monoclinic Ga3AlNi2Y2 in Cm was studied in MACE-MPA-0 (machine-learned potential), where its bulk modulus K equals 82 GPa.

Within DFT-r2SCAN, orthorhombic Ni4PtMn3 in Cmmm is found to have a bulk modulus K of 173 GPa.

orthorhombic CoScH3 in Cmcm was studied in PET-OMat-S (machine-learned potential), where its bulk modulus K equals 114 GPa.

tetragonal Fe3B2 in P4/mbm was studied in DFT-r2SCAN (remark: doubtful), where its bulk modulus K equals 232 GPa.

monoclinic Au2NaCs3As2 in Pm was studied in SevenNet-l3i5 (machine-learned potential), where its bulk modulus K equals 13 GPa.

tetragonal Al2Ni9Mo in P4/mmm was studied in MACE-MPA-0 (machine-learned potential), where its bulk modulus K equals 197 GPa.

KSrBr3 in Cmcm was studied in DFT-PBEsol, where its bulk modulus K equals 17 GPa.

Within DFT-r2SCAN, FePt4Pd in P4/mmm (remark: doubtful) is found to have a bulk modulus K of 235 GPa.

CuAgB2C8N8 in F-43m was studied in SevenNet-l3i5 (machine-learned potential), where its bulk modulus K equals 49 GPa.

Within SevenNet-0 (machine-learned potential), rhombohedral Pd2Cr3V3 in R32 is found to have a bulk modulus K of 207 GPa.

Within MACE-MPA-0 (machine-learned potential), monoclinic HfSc3O in Cm is found to have a bulk modulus K of 96 GPa.

Within PET-MAD-S 1.6 (machine-learned potential), orthorhombic silver antimony sulfide in Pnma is found to have a bulk modulus K of 34 GPa.

Within DFT-PBEsol, Ag2AlF5 in Immm is found to have a bulk modulus K of 73 GPa.

MnCuGa in P-62m was studied in DFT-PBEsol, where its bulk modulus K equals 134 GPa.

Within PET-OMAD-S (machine-learned potential), monoclinic ZnPt4Ir2La2 in C2/m is found to have a bulk modulus K of 153 GPa.

Within PET-OMAD-S (machine-learned potential), monoclinic SnPb4Se2Te3 in Cm is found to have a bulk modulus K of 43 GPa.